BiSbTe3, sheet, -1.5% uniaxial strain in its plane, at right angles to a shortest lattice vector
functional: PBE+D4
CBM depth below vacuum: 4.18 eV

SnGeS2, two-dimensional (2D) nanosheet, uniaxial strain ε_yy = -0.75%, y in-plane and ⊥ shortest lattice vector
functional: HSE06@PBE
CBM depth below vacuum: 3.58 eV

SnSb2Se2Te2, sheet
functional: rVV10
remark: doubtful
CBM depth below vacuum: 4.54 eV

InGaSSe, two-dimensional (2D) nanosheet
functional: rSCAN
CBM depth below vacuum: 4.44 eV

HfSn2S5Se, sheet, +0.75% biaxial strain in its plane
functional: optB88-vdW
remark: doubtful
CBM depth below vacuum: 6.05 eV

Ge2S3Se, sheet, on the lattice of Sn2S3Se
functional: rSCAN
remark: doubtful
CBM depth below vacuum: 6.02 eV

MnZnPCl, two-dimensional (2D) nanosheet
functional: PBE
remark: not the ground state; doubtful
CBM depth below vacuum: 4.59 eV

TiSSe, two-dimensional (2D) nanosheet, with the lattice vectors of SnSSe
functional: HSE06
remark: doubtful
CBM depth below vacuum: 5.10 eV

WS2, sheet, +2% biaxial strain in its plane
functional: HSE06@PBE
CBM depth below vacuum: 3.93 eV

HfZrS2Se2, two-dimensional (2D) nanosheet, +1% equibiaxial in-plane strain
functional: HSE06@PBE
CBM depth below vacuum: 4.82 eV

InGaTe2, two-dimensional (2D) nanosheet
functional: PBE
CBM depth below vacuum: 3.95 eV

HfSe2, sheet
functional: HSE06
CBM depth below vacuum: 4.77 eV

Sn2S3Se, two-dimensional (2D) nanosheet
functional: PBE
remark: doubtful
CBM depth below vacuum: 4.95 eV

Bi2Br3I3, two-dimensional (2D) nanosheet, ΔL/L_0 = +4.8% along the in-plane direction orthogonal to a shortest lattice vector, other dimensions clamped
functional: PW91
remark: doubtful
CBM depth below vacuum: 4.29 eV

Ti2SSe3, two-dimensional (2D) nanosheet, with the lattice vectors of Sn2SSe3
functional: HSE06
CBM depth below vacuum: 4.97 eV

WSSe, two-dimensional (2D) nanosheet
functional: r²SCAN
remark: doubtful
CBM depth below vacuum: 3.51 eV